Calculated properties

r2SCAN run on V_Si near the SiO₂/Si(111) interface, 7.8 Å into the Si from interface 2, at a site bonded to 4 Si (remark: one site in one model; a nearby site is lower; a lower state of another sort isn't counted; the same calculation in HSE06 missed its lab check) finished: effective correlation energy U for defect charge q = +1 = 0.17 eV, effective correlation energy U for defect charge q = 0 = 0.68 eV, effective correlation energy U for defect charge q = -1 = 0.18 eV, effective correlation energy U for defect charge q = -2 = 0.66 eV
rev-vdW-DF2//r2SCAN+rVV10 run on Cl-covered Ge(110), reaction SiH3(g) + Cl* → SiH3Cl(g) (abstraction by a radical) at a surface Ge atom, 1.36 nm² cell (remark: not checked against measurements; includes the strain of a crowded layer) finished: energy of reaction between isolated reactants and isolated products = -1.77 eV, E_rxn with the gaseous product still adsorbed, relative to the separated reactants = -2.13 eV, product desorption energy = 0.36 eV
PBEsol ΔSCF on r2SCAN+rVV10 geometries run on OH-terminated amorphous InGaZnO₄ (6.9 OH nm⁻²), C atom (in C4H12N2Sn; bonded to 3 H and N; one of 4 alike) of the adsorbed product of the step O-H* + O-Sn(NMe2)3* → (O)2Sn(NMe2)2* + HNMe2 (earlier: Sn(NMe2)4 binds at O-H and loses NMe2 as HNMe2), coverage 0.86 per nm² (remark: its lab check passed, but had no case like this; one small patch, and a learned potential made the glass; the surface is metastable, as it has a lower form; the product may have lower forms) finished: C 1s core-level binding energy (CLBE, from the surface's pre-adsorption vacuum level, aligned to one measured peak) = 289.89 eV
ωB97M-V//ωB97X-D3(BJ) run on e⁻ + ZrCl₃(bis(trimethylsilyl)amide) → ZrCl₃ + rearranged bis(trimethylsilyl)amide⁺ + 2 e⁻ in the gas phase, hmds: bis(trimethylsilyl)amido (remark: not checked against measurements) finished: thermochemical reaction threshold ΔE(0 K) = 10.20 eV
a mean-field microkinetic model on rev-vdW-DF2 (worse than guessing on published processes) run on thermal ALD of Cu on Cu(111) from [Cu(N,N'-diisopropylacetamidinate)]2, then SiH(CH₃)₃, doses: 10 Pa for 2 s then 100 Pa for 10 s, with 5 s purges, iPr-amd: N,N'-diisopropylacetamidinate (remark: this model missed its lab check; the precursor already loosens a ligand as it lands; the model has no sink for the precursor's carbon, so any that stays limits growth; unlimited, CVD-like growth from an endless supply of gas) finished: net growth per cycle (GPC) of Cu at 100 °C = 34 atoms/nm², net growth per cycle (GPC) of Cu at 200 °C = 250 atoms/nm², net growth per cycle (GPC) of Cu at 300 °C = 4300 atoms/nm²
rev-vdW-DF2 run on SiF₂I(ads) → SiFI(ads) + F(ads) on tetragonal MoSi₂(110) (Mo/Si termination) (remark: this method missed its lab check) finished: transition-state energy relative to the adsorbed reactant = 0.93 eV
HSE06 run on O vacancy in the interfacial region of orthorhombic Hf₀.₅Zr₀.₅O₂(100) on amorphous Al₂O₃, 2.3 Å into the amorphous Al2O3 from interface 1, at a site bonded to 3 Al (remark: one site in one model; a metastable level; a lower structure may be missing; this method missed its lab check) finished: defect charge transition energy (+2/+1) above the valence band edge of orthorhombic Hf₀.₅Zr₀.₅O₂ = 4.59 eV, E_CBM(orthorhombic Hf₀.₅Zr₀.₅O₂) − ε(+2/+1) = 0.98 eV, Et − Ev (+2/+1), a-Al₂O₃ = 4.17 eV, EC − Et (+2/+1, a-Al₂O₃) = 1.26 eV
r2SCAN run on In-Ga-O in the amorphous phase (In:Ga at. ratio 1:5), O atom (bonded to 3 Ga; 3.69 Å from the defect) at an O vacancy (charge +2; the missing O was bonded to 3 Ga; nearest metals Ga at 1.9 Å, Ga at 1.9 Å, Ga at 2.0 Å, Ga at 3.5 Å and Ga at 3.6 Å) (remark: such values missed their lab check; a learned potential made the glass) finished: ¹⁷O C_Q = 4.76 MHz, electric-field-gradient (EFG) asymmetry η = 0.53
r2SCAN+rVV10 run on Al₂Se₃ analogue of monolayer α-In₂Se₃, uniform polarization reversal at fixed lattice (remark: not checked against measurements) finished: polarization switching barrier = 144.93 meV per 5-atom cell
PBEsol (partly with r2SCAN force constants) + T-matrix run on wurtzite ZnO, lithium in an interstitial position (Liᵢ), charge +1 (remark: not checked against measurements; the defect's scattering is probably a little low; a charged defect's resonance can depend on the cell's size) finished: first (lowest) phonon-scattering resonance frequency, from phase shifts, whether sharp or broad = 3.9 THz
DLPNO-CCSD(T)/CBS//B3LYP-D4 plus ωB97M-V/SMD solvation run on aqueous cleavage of the Si-Sb bond of SiF3-SbH2 (a cluster model of antimony-doped silicon) by HF, 3 further explicit waters, etchant at 1 mol/L, associative path (remark: this method missed its lab check) finished: Δ‡G at 25 °C (greatest increase from the reactants or any preceding local minimum) = 76.5 kJ/mol, log10 of the per-bond transition state theory rate in s⁻¹ at 25 °C in 1 M etchant = -0.6
r2SCAN run on In-vacancy defect close to the Al₂O₃-on-In₀.₅Ga₀.₅As(001) interface (In₀.₅Ga₀.₅As termination: As), 5.4 Å into the In0.5Ga0.5As from interface 2, the lower As-terminated (001) face of In0.5Ga0.5As against Al2O3, at a site bonded to 4 As (remark: one site in one model; one charge is only metastable; the defect moves or rebonds away from this site; the same calculation in HSE06 missed its lab check) finished: Fermi level position above the In₀.₅Ga₀.₅As VBM where the stable charge state changes between +3 and +2 = -0.21 eV, Fermi level position above the In₀.₅Ga₀.₅As VBM where the stable charge state changes between +3 and +1 = -0.23 eV, Fermi level position above the In₀.₅Ga₀.₅As VBM where the stable charge state changes between +2 and +1 = -0.25 eV
binary-encounter-Bethe (BEB) theory on G0W0 levels//ωB97X-D3(BJ) run on gaseous Ca(O2CH), name: (formato)calcium (remark: not checked against measurements) finished: electron-impact total ionization cross section (TICS) at 8 eV = 1.31 Å², electron-impact total ionization cross section (TICS) at 10 eV = 2.19 Å², electron-impact total ionization cross section (TICS) at 12 eV = 2.87 Å², electron-impact total ionization cross section (TICS) at 15 eV = 3.97 Å², electron-impact total ionization cross section (TICS) at 20 eV = 5.55 Å², electron-impact total ionization cross section (TICS) at 30 eV = 7.53 Å²
RPBE on r2SCAN geometries run on an extra P atom in amorphous Zr41Si11N48, relaxed from the largest voids, mean over sites (remark: the same calculation in r2SCAN missed its lab check; a learned potential made the glass; single hops understate the barrier to diffusion) finished: lowest hopping barrier (single jump) = 0.87 eV, insertion energy at the transition state of the easiest hop, with respect to bulk P = 0.78 eV
r2SCAN run on amorphous In-Zn oxide (In:Zn = 1:2), O atom (bonded to 3 In and 1 Zn; 2.71 Å from the defect) at an O vacancy holding two H (charge +2; as one H on metal and a hydroxyl; the missing O was bonded to 1 In and 3 Zn; nearest metals Zn at 1.7 Å, In at 1.9 Å, Zn at 2.2 Å, Zn at 2.7 Å and In at 3.3 Å) (remark: such values missed their lab check; a learned potential made the glass; the sign means little, as η is near 1) finished: ¹⁷O C_Q = -2.66 MHz, electric-field-gradient (EFG) asymmetry η = 0.96
r2SCAN + one-dimensional multiphonon theory with HSE06 coupling run on wurtzite AlN [P63mc], Be on Al's site next to a vacancy of N, net spin 0 μB at charge +2 and 1 μB at charge +1 (remark: such values missed their lab check badly, and real capture can be far faster) finished: direct NMP hole capture cross section, 300 K, charge state +1 = 5.3e-20 cm²
PBEsol with a finer k-mesh on r2SCAN+rVV10 geometries run on MFM capacitor at V = 0 (film: Pca21 Hf₀.₅Zr₀.₅O₂ (111), both electrodes: Ru (0001)), 6 cation planes thick, ordered alloy, hcp Ru strained to fit the film, abrupt single-domain model, polarization counted from cubic fluorite, with Ta in place of the metal of the electrode's first plane at its top interface, at the top electrode (remark: the same calculation in r2SCAN+rVV10 missed its lab check; an electrode reconstructed; includes any change in the interface's bonding) finished: switching-induced shift of the electron injection barrier (P away from minus toward the electrode) = 0.01 eV
RPBE at r2SCAN's lattice run on monoclinic Ga₂O₃, gallium-site aluminum adjacent to gallium-site silicon (Al_Ga–Si_Ga), charge +1, at a 6-fold site of Ga and a 4-fold site of Ga, Cs symmetry finished: mean separation of the defect's silicon atom from 4 neighbouring oxygen atoms = 1.659 Å, mean separation of the defect's aluminum atom from 3 neighbouring oxygen atoms = 1.881 Å
TASK on r2SCAN geometries run on AlSb (F-43m) at a substitutional Zn doping level of 2.7×10²⁰ cm⁻³ (Al-site dopant fraction x = 1.56%), periodic array of neutral dopants, at the undoped r2SCAN+rVV10 lattice, no spin-orbit coupling (remark: not checked against measurements) finished: v_doped/v_undoped (band velocity at the Fermi surface, supercell folding corrected) = 0.96, spectral weight retained by the unfolded band at EF = 91 %, Zn character of the band at the Fermi surface = 1.6 %, projection of the pristine host band onto the atom the dopant replaces, at the Fermi surface = 0.2 %
HSE06 on r2SCAN geometries run on amorphous SiO₂ with one OH group to six Si, containing one interstitial Co atom, charge 0, mean over cells (remark: not checked against measurements; the glass is a bond-switching model; a saddle is unconfirmed; a lower path may be missing) finished: migration barrier over 10 Å from the lowest-energy site = 2.19 eV
rev-vdW-DF2 run on a 3-atom Bi cluster on monolayer 1T-PtSe2, unreacted with the surface (remark: the same calculation in r2SCAN+rVV10 missed its lab check) finished: E(heaped or upright) − E(flat-lying) = 0.82 eV
r2SCAN+rVV10 run on (110)-cut slab of alpha-PbO₂-type TiO₂ (Pbcn) with 4 cationic layers and vacuum on both sides, indexed on a 4.5 × 5.5 × 4.9 Å cell, with 2 H2O taken up on each face per 35 Å² cell (remark: not checked against measurements; sensitive to the arrangement of H) finished: magnitude of the vacuum-level offset between the two faces = 0.01 eV, IP − IP_bare (each from the bulk valence band edge and averaged over both faces) = 0.33 eV
HSE06 run on zinc-blende GaAs, arsenic-site selenium adjacent to an arsenic vacancy (Se_As–V_As), net spin 1 μB at charge +1 and 0 μB at charge 0 (remark: one charge is never the lowest (negative U)) finished: ΔQ (+1/0) = 11.24 amu^½ Å, peak atomic displacement for the +1/0 charge-state pair = 0.89 Å
PBEsol run on diffusion of the pair of substitutional W and a vacancy on Ti sites in bulk C54 TiSi2 (remark: not checked against measurements) finished: barrier to migration = 5.50 eV